Formula & Space group & System & Functional & Result & observed \\
\hline
(11$\bar{2}$0) O3-potassium chromium disulfide surface & - & d$_{slab}$ = 7.2 Å & CHGNet 0.3.0 (machine-learned potential) & surface energy γ 0.2 J/m² & - \\
gamma-iron disilicide & - & - & GGA-PBE & a-axis lattice constant 5.387 Å; ρ 4.758 g/cm3; mean distance to the closest neighbouring atom 2.333 Å; separation of the closest pair of atoms 2.333 Å & a = 5.43 Å (γ, cubic CaF2 type, metastable phase); FeSi2 (β, Cmce): density 4.93 g/cm³ (300 K) \\
TiGeSi & - & (010) film, about 8 Å thick (on the ordered crystal's own axes), with Ta for the outermost Ge & DFT-LDA & mean distance to the closest neighbouring atom 2.511 Å; distance between the outermost atomic planes 7.099 Å; distance from a substituted site to the nearest host atom in the film 2.548 Å & - \\
W4Se5S3 & Cm & - & PBE+D3(BJ) & a-axis lattice constant 25.77 Å; b-axis lattice constant 3.232 Å; length of lattice vector c 5.587 Å & - \\
WMo & #65 & - & GGA-PBEsol & enthalpy of formation 0.0 eV atom⁻¹ & - \\
SiSSe & #156 & freestanding sheet, thickness of 2 layers & PBE+D3(BJ) & cleaving energy 0.4 J/m² & - \\
tetragonal WSi2 & I4/mmm & (001) surface, 7.9 Å film & GGA-PBE & DOS within ~0.2 eV of E$_F$ 0.626 states/eV per atom & - \\
(111) silicon surface & - & 12.6 Å layer with hydrogen surface passivation & GGA-PBEsol & calculated energy band gap 0.9 eV & bulk Si (diamond structure, Fd-3m): band gap 1.12 eV \\